[DFT (PBEsol)] Ag7Sn [Fm-3m], +1% biaxial strain in the (111) plane (remark: without LO-TO splitting): highest-frequency Γ mode without LO–TO splitting = 171 cm⁻¹
[PBEsol+D3(BJ)] AuPS2 [Cm], +2.4% uniaxial strain along [001]: average volume per atom = 20 Å^3/atom
[DFT (PBEsol)] double perovskite strontium aluminum tantalate: heat of formation = -3.2 eV per atom
[r2SCAN meta-GGA] Ba₂Ag₂O₃ [C2/m]: average ε_∞ = 4.243, long-wavelength index of refraction (isotropic average) = 2.060
[HSE06 hybrid DFT] TiSnO4 [I-4m2]: mass per unit volume = 5.088 g/cm^3, mean nearest-neighbor separation = 1.980 Å, unit cell dimension a = 3.840 Å, unit-cell parameter c = 10.21 Å, average Sn-site bond length (6 nearest neighbors) = 2.040 Å
[r²SCAN+SOC] Sb₂ScAlO₆ [R3m], [11̄00], [0001] shear strain component = +1.5%: computed band-gap energy = 3.7 eV
[r²SCAN+rVV10] Pb2Fe2OS2F2 [I4/mmm], at 4 GPa: magnetic moment = 0.9 μB/atom
[rev-vdW-DF2] ordered Hf₀.₂₅Zr₀.₇₅VGe [I4mm]: mean density of states in a window of roughly ±0.4 eV centred on E_F = 0.506 states/eV per atom
[r²SCAN50] Li₂CdSiSe₄ [I4̄]: computed E_g (direct) = 5.945 eV
[WC] In₇N₃As₃Sb [Imm2]: mean density of states in a window of roughly ±0.4 eV centred on E_F = 0.158 states/eV per atom
[r2SCAN meta-GGA] Ti4RuPd [P4/mmm], -3% biaxial strain in the (001) plane: unit cell dimension a = 2.986 Å, unit-cell parameter c = 10.20 Å, mass per unit volume = 7.281 g/cm^3, mean nearest-neighbor separation = 2.677 Å, minimum distance from Ru to its nearest neighbors = 2.622 Å, longest center-to-vertex distance in the Ru coordination polyhedron = 2.622 Å
[r²SCAN+SOC] ZrAuMg₄ [P6/mmm]: mean density of states in a window of roughly ±0.2 eV centred on E_F = 0.431 states/eV per atom
[r²SCAN+D4] AuS₂Br [C222₁] (remark: without LO-TO splitting): highest-frequency Γ mode without LO–TO splitting = 640 cm⁻¹
[r2SCAN meta-GGA] Mg3HgS4 [Cmmm], +3.6% shear strain between [100] and [010]: computed E_g (direct) = 0.608 eV
[B1WC] LT-zirconium molybdate: computed band-gap energy = 4.6 eV
[HSE12s+SOC] Y₃Sb₂Se [P3̄m1] (remark: doubtful: the k-mesh, or the interpolation on it, may be too coarse): mean density of states in a window of roughly ±0.2 eV centred on E_F = 0.279 states/eV per atom